When the reaction Ru(acac)3* → Ru(CH3C(O)CHC(CH2)O)(acac)2* + H* on Ru(0001) precovered with 12.6 Si per nm² (1.59 nm² cell, acac: acetylacetonate) is calculated with harmonic transition-state theory on optB88-vdW//rev-vdW-DF2 (remark: the same calculation in rev-vdW-DF2 missed its lab check on clean surfaces' barriers; the layer has a lower arrangement that the search missed; the barrier may be far too high, as the path may not begin at the reactant's lowest pose; the surface itself rearranges; the layer rearranges into a lower form than its reference; the search may have missed a lower arrangement of the layer; only an estimate, as no saddle converged; may be too fast, as any rise to the separated fragments isn't counted), the log₁₀ of the surface reaction probability per collision from the gas phase at 300 °C is -2.1.

We ran harmonic transition-state theory on r2SCAN+rVV10//rev-vdW-DF2 on the bond scission of adsorbed MoO2I2 that gives MoOI2* and O* on molybdenum (111) (remark: the same calculation in rev-vdW-DF2 missed its lab check on barriers; it probably has a faster way to split) and found that its log₁₀ of the surface reaction probability per collision from the gas phase at 300 °C is 0.0.